DFT results

HSE06 hybrid DFT gives ordered Mg0.75Zn0.25Ga [Immm] a computed band gap Eg of 0.0 eV.

PBEsol+SOC predicts that a (100)-oriented intermetallic PrCu2Sn2 surface [P4/nmm] (4.4 Å thick layer) has a computed band gap Eg of 0.0 eV.

SOGGA predicts that a (110) slab of La3GaO (lanthanum gallium oxide) [C2/m] (12.4 Å thick layer) has a computed band gap Eg of 0.0 eV.

GGA-PBEsol predicts that a (001)-oriented intermetallic Sn2HgBi2 surface [P-1] (17.2 Å thick layer) has a computed band gap Eg of 0.0 eV.